DFT results

[PBE+D3(BJ)] K2CaH2Cl2 [P4/mmm]: min. optical phonon freq. at Γ (imag. as negative) = 52.40 cm-1
[SCAN] Hf2SiRuN4 [Pmmm] (remark: doubtful): average volume per atom = 10.4 Å^3/atom